Within DFT (r2SCAN), orthorhombic MgFe2O4 (Imma) is found to have a magnetic moment per atom of 0.00 μB/atom. As measured, MgFe2O4 (spinel, Fd-3m) has a saturation moment per atom of 0.157 μB.
Within r2SCAN+rVV10, tetragonal CsEu2Br4Cl (I4/mcm) (remark: the magnetic order is undecided) is found to have a magnetic moment per atom of 1.75 μB/atom.
monoclinic Li2NiO2F (C2/m) was studied in r2SCAN+U, where its magnetic moment per atom equals 0.00 μB/atom.
cubic Cs2LiBiF6 (Fm-3m) was studied in r2SCAN+rVV10, where its magnetic moment per atom equals 0.00 μB/atom.
Within DFT (r2SCAN), hexagonal ThUAu4 (P6/mmm) is found to have a magnetic moment per atom of 0.00 μB/atom.
Ti3Nb4Mo2Se (Cmcm) was studied in DFT (r2SCAN), where its magnetic moment per atom equals 0.00 μB/atom.
Within rev-vdW-DF2, PtGeI4Br2 (P1) is found to have a magnetic moment per atom of 0.00 μB/atom.
tetragonal NaNbO3 (I4/mcm) was studied in DFT (r2SCAN), where its magnetic moment per atom equals 0.00 μB/atom.
orthorhombic Li2Sr3FeN3 (Pmmm) was studied in DFT (r2SCAN), where its magnetic moment per atom equals 0.00 μB/atom.
Within DFT (r2SCAN), Ca2Mn2NiAs3 (P63/mmc) is found to have a magnetic moment per atom of 0.00 μB/atom.